When VSn (Cmmm) is calculated with HSE06, the computed Eg is 0.00 eV.
When trigonal Mg4Zn4S7Se (P3m1, no. 156) is calculated with PBEsol, the computed Eg is 1.91 eV.
When trigonal Ge5Si (P3m1, no. 156) (uniaxial strain ε = +0.8% along [0001]) is calculated with r2SCAN0 (remark: doubtful: the run may have ended in a false, metastable or unconverged electronic or spin state), the computed Eg is 1.74 eV.
We ran LAK on tetragonal AuAlS2 (I4/mcm, no. 140) (in the InAlS2 lattice) and found that its computed Eg is 0.00 eV.